[PET-OMAD-S (machine-learned potential)] cadmium zinc selenide CdZn2Se3 (space group #156), at a pressure of 4.5 GPa: V/N = 22.6 Å³ per atom
[r2SCAN+D3(BJ)] MoSSe (space group #8): V/N = 19.2 Å³ per atom
[DFT (r2SCAN)] Al3Ga2PAs4 (space group #44), at a pressure of 0.5 GPa: V/N = 22.2 Å³ per atom
[DFT (r2SCAN)] CdZn2SSe2 (space group #8), +3% uniaxial deformation along [100], cell otherwise fixed: mean NN distance = 2.444 Å, minimum distance from Cd to its nearest neighbors = 2.575 Å, d_max from Cd to its first coordination shell = 2.688 Å
[GFN1-xTB (tight binding)] titanium selenide Ti2Se3 (space group #167), +1% isotropic strain within the (0001) plane: V/N = 20.4 Å³ per atom
[r2SCAN+D3(BJ)] 1T-VTe2, -4.5% isotropic strain within the (0001) plane: strain along the (0001) plane normal = 7.577 %
[MACE-MPA-0 (machine-learned potential)] L12 Ni3Al, +1.6% isotropic strain within the (001) plane: wavenumber of the lowest-lying optical phonon at the Brillouin zone centre (negative if imaginary) = 169.2 cm^-1
[mBJ] yttrium silver sulfide YAgS2 (space group #5): conduction-band effective mass = 0.58 mₑ
[PET-MAD-S 1.6 (machine-learned potential)] MoTiSiGe3 (space group #5), -0.75% isotropic strain within the (010) plane: wavenumber of the lowest-lying optical phonon at the Brillouin zone centre (negative if imaginary) = 119.9 cm^-1
[DFT (PBEsol)] ordered Rb0.75Li0.25I2 (space group #8): V/N = 45.1 Å³ per atom
[r2SCAN+rVV10] Mg-Pt-Ag compound Mg2PtAg (space group #225): V/N = 16.4 Å³ per atom
[hybrid DFT (HSE06)] yttrium indium bismuth oxide Y6InBiO2 (space group #225), ε_[110] = +0.5%, uniaxial: computed band gap = 0.00 eV
[hybrid DFT (HSE06)] Ag2B2SeTe3 (space group #5), under biaxial strain of +3% in the (001) plane, other dimensions fixed: computed direct gap Eg,dir = 1.826 eV
[r2SCAN-L] hafnium tantalum niobium nitride Hf2TaNb3N6 (space group #155) (remark: doubtful: it includes the strain energy of another functional's geometry): enthalpy of formation = -1.43 eV per atom
[MACE-MPA-0 (machine-learned potential)] Lu6TaO12 (space group R-3): G_Hill = 69.41 GPa, polycrystalline Young's modulus (Hill) = 181.3 GPa, elastic constant C11 = 242.8 GPa, elastic constant C12 = 114.5 GPa, elastic constant C13 = 99.91 GPa, elastic constant C33 = 288.6 GPa
[PBE0-1/3] Co4AsP3SeS3 (space group R3): bulk modulus K = 147 GPa
[DFT (r2SCAN)] SrSn2SbAs (space group C2/m): enthalpy of formation = -0.55 eV per atom
[DFT (PBEsol)] Cd3Mg4S6Se (space group #160) (remark: without LO-TO splitting): highest Γ-point phonon frequency = 384 cm^-1
[DFT (r2SCAN)] Ru-Cu-Al compound RuCu2Al3 (space group #123): electrical resistivity at 300 K = 6.8 μΩ cm
[DFT (r2SCAN)] pyrochlore Sc2Si2O7 (space group #227), -2% isotropic strain within the (111) plane: energy relative to the unstrained structure = 12.01 meV/atom, average in-plane stress (σxx + σyy)/2 (tensile > 0) = -10.88 GPa
[rVV10] Hf3Pt2SSe9 (space group #156), ε_[1-100] = -0.5%, uniaxial: wavenumber of the lowest-lying optical phonon at the Brillouin zone centre (negative if imaginary) = 12.74 cm^-1
[rVV10] HfTeSe (space group #12): N(E) within ~0.4 eV of EF = 0.185 states/eV per atom, mixing enthalpy with respect to P-3m1 HfSe2 and P-3m1 HfTe2 = 3.536 meV/atom
[r2SCAN+rVV10] Ru-Pt compound RuPt (space group #221): N(E) within ~0.2 eV of EF = 1.338 states/eV per atom, average band velocity magnitude at EF = 4.271 10⁵ m/s
[DFT (r2SCAN)] Zn2SnGeBi4 (space group #82): enthalpy of formation = 0.09 eV per atom